DFT results

* reaction SiH3Cl* → SiH2Cl* + H* on Si-terminated CoSi2(111) precovered with 6.3 CH2CHCH2 per nm², 1.12 nm² cell: harmonic transition-state theory on RPBE//rev-vdW-DF2 (remark: the surface itself rearranges; the barrier may be too high, as the path starts above the reactants' lowest state; the layer rearranges into a higher form than its reference, and a lower one may exist; the search may have missed a lower arrangement of the layer; a lower path may have been missed; DFT didn't follow the whole path; the reactant is unbound in this method, so this means little) log10 of the forward rate coefficient in s⁻¹ at 200 °C -18.2, log10 of the forward rate coefficient in s⁻¹ at 300 °C -13.1, log10 of the forward rate coefficient in s⁻¹ at 400 °C -9.6
* a-HfO2 with 6.7 surface OH sites per nm², band of the symmetric Hf-O stretch of OH bonded to two Hf (mixed with the Hf-O stretch of OH bonded to Hf; one mode per cell), 1.2 nm² cell: r2SCAN+rVV10 (remark: such values missed their lab check in r2SCAN+rVV10; one small patch, and a learned potential made the glass; less sure, as it couples to atoms that were held) harmonic vibrational frequency 522 cm⁻¹, ν̃_harm with H replaced by ²H 483 cm⁻¹
* In-Ga-Zn oxide (amorphous, 4:1:1 metal atomic ratio), O atom (bonded to 2 In, 1 Ga and 1 Zn; 3.11 Å from the defect) at interstitial H (charge +1; as a hydroxyl; nearest metals Ga at 2.7 Å, Ga at 2.7 Å, In at 2.8 Å, In at 2.8 Å and In at 3.0 Å): DFT (r2SCAN) (remark: not checked against measurements; a learned potential made the glass; without the cell's charged background, about 0.2 eV higher per unit of positive charge; with the core hole its sign may differ) initial-state ΔBE(O 1s) vs. the O mean in the defect-free film 0.34 eV, initial-state chemical shift of the O 1s XPS binding energy from the same atom's defect-free value 0.04 eV
* Co (space group P63/mmc), step along [1-210] (that of faces tilted towards (10-10)) on the (10-11) surface, unreconstructed, terrace ending in a close pair of planes, one layer high, from the vicinal (20-21) surface with terraces 8.0 Å wide, second lowest-energy edge termination in PBEsol, whose least coordinated atom is Co with 6 neighbours: RPBE on rescaled PBEsol geometries (remark: such dipoles came out smaller than the few measured ones) step dipole moment per repeat unit (positive when it reduces the work function) 0.196 D